Calculated properties

According to r²SCAN, tetragonal molybdenum silicide (Mo$_{3}$Si$_{4}$) (No. 139) has a G-modulus of 176 GPa and a Young's modulus (Y) of 420 GPa.

At the r²SCAN level, monoclinic WMn$_{4}$Pb$_{4}$ intermetallic (No. 12) shows a G-modulus of 11 GPa and a Young's modulus (Y) of 32 GPa.

According to GGA-PBEsol, trigonal Ba$_{2}$Zr$_{2}$Al$_{7}$Bi intermetallic (No. 164) has a G-modulus of 31 GPa and a Young's modulus (Y) of 75 GPa.

According to r2SCAN+U+rVV10, tetragonal iron rhenium oxide (FeReO$_{5}$) (No. 85) has a G-modulus of 28 GPa and a Young's modulus (Y) of 67 GPa.